First-principles data

Compound	Space group	System	Functional	Remark	Result
TlBa2BiO6	#14	-	r2SCAN	-	V/N 15.9 Å³/atom
Hg3TeS2	#9	-	r²SCAN+rVV10	-	density ρ 7.75 g cm⁻³; energy relative to competing phases 43 meV atom⁻¹; cohesion energy 1.99 eV atom⁻¹
CrFe2	#164	-	r2SCAN	-	net spin moment 1.35 μB/atom
Ba2CeRuO6	#225	-	r2SCAN	-	incompressibility 149 GPa
PtInSn (111) surface	#216	-	RPBE	on the In side of (111), nearest to In and Pt	E_ads(dissociated CH4, adjacent fragments, RPBE) 1.01 eV
Sr3Al10Si2	#12	-	r2SCAN	-	V/N 21.6 Å³/atom
Sc2Se2S	#12	-	r2SCAN	-	V/N 23.2 Å³/atom
olivine-type CaYGaO4	#62	point defect H_i	the study of a defect in HSE06 (on r²SCAN+rVV10's structures)	-	interstitial H donor level below the CBM (HSE06) 1.40 eV; defect acceptor charge transition level (CTL) relative to EV from the HSE06 hybrid functional 4.01 eV; deepest defect energy level above the VBM or below the CBM, whichever is closer (DFT-HSE06) 1.40 eV
Cd2Al2C	R-3m	-	r2SCAN	-	V/N 15.7 Å³/atom
NaCrMo2O8	C2/c	-	r²SCAN+U	-	incompressibility 41 GPa
CaAl2SiO6	#2	-	HSE06	-	calculated lowest direct bandgap 6.91 eV
Nb2CSe2 (0001) surface	#164	-	r2SCAN	-	E_vac − EF 5.27 eV